First-principles data

Na$_2$Ge$_3$P$_3$ [C2/m]; HSE; calculated band gap 1.7 eV
Rb2CuScBr6 [Fm-3m]; r²SCAN; calculated band gap 2.0 eV
ScZr3Ni2 [Pmc21]; r²SCAN; calculated band gap 0.0 eV
LuHBr$_2$ [R3m]; HSE; calculated band gap 4.6 eV